DFT results

compound	space group	system	theory	remark	ΔE_sub [eV]
hexagonal KO	P-62m	Cl at the O position (site 1 of 2), 1 in 18	PBE	-	-0.75
PbF2	R-3m	O substituting for F, under -3% of biaxial strain in the (111) plane, 1 in 16	PBEsol	doubtful	3.40
CuAlSi2N4	I-4	Pb substituting for Al, 1 in 4	PBE	-	6.28
rhombohedral HfTiCO	R3m	Zr at the Ti position, 1 in 7	PBEsol	-	0.00
trigonal Nb2WCN2	P3m1	S at the N position (next to 6 Nb), 1 in 8	PW91	doubtful: it includes the strain energy of another functional's geometry	2.19
hexagonal NbWO4	P-6m2	Bi at the W position, under +1.5% of biaxial strain in the (0001) plane, 1 in 4	PET-OMAD-S (machine-learned potential)	doubtful: it includes the strain energy of another functional's geometry	5.63
tetragonal Rb4HCl3	P4/mmm	F at the Cl position (site 1 of 2), 1 in 12	PBEsol	-	-1.10
ordered SnSe1.5S0.5	-	Al at the Sn position (next to 6 Se) in a sheet, 1 in 12	PBEsol	doubtful: it includes the strain energy of another functional's geometry	-0.39
cubic ordered Ga0.75Al0.25N	P-43m	Pb at the Al position, 1 in 4	PBEsol	-	5.94
orthorhombic Hf3Zr2Sn	Pmm2	Sc at the Zr position (site 3 of 3), 1 in 8	PBEsol	-	-0.03
trigonal Al3BAs4	P3m1	O at the As position (site 4 of 4), 1 in 16	MACE-MPA-0 (machine-learned potential)	-	-2.51
MoN	P63/mmc	Nb substituting for Mo (site 1 of 2), 1 in 16	PET-OMAD-S (machine-learned potential)	-	-1.61
trigonal In3As2Sb	P3m1	Si at the Sb position, 1 in 4	PBE	doubtful: it includes the strain energy of another functional's geometry	0.91
monoclinic ordered Cd0.2Hg0.8Te	Cm	Sb at the Te position (site 4 of 5), 1 in 15	PET-OMAD-S (machine-learned potential)	-	0.78
rhombohedral K4PCl	R-3m	S at the P position, 1 in 4	PET-OMAD-S (machine-learned potential)	-	-2.39
gamma-GaSe	R3m	Sb at the Se position (site 1 of 2), under -1% of biaxial strain in the (0001) plane, 1 in 14	LDA	doubtful: it includes the strain energy of another functional's geometry	1.86